First-principles data

According to binary-encounter-Bethe (BEB) theory on Hartree-Fock orbitals with an ωB97M-V threshold, gaseous SH(NMe2) (name: (dimethylamido)hydridosulfur) (remark: not checked against measurements) has an electron-impact total ionization cross section (TICS) at 10 eV of 0.185 Å², an electron-impact total ionization cross section (TICS) at 12 eV of 0.781 Å², an electron-impact total ionization cross section (TICS) at 15 eV of 1.84 Å², an electron-impact total ionization cross section (TICS) at 20 eV of 4.27 Å², an electron-impact total ionization cross section (TICS) at 30 eV of 7.91 Å² and an electron-impact total ionization cross section (TICS) at 50 eV of 10.9 Å².